| Compound | Symmetry | Functional | Input longitudinal modulus for the AMSET calculation [GPa] |
|---|---|---|---|
| SrSbO₂Cl | Cmcm | strained cells' stresses (r2SCAN+rVV10) | 101 |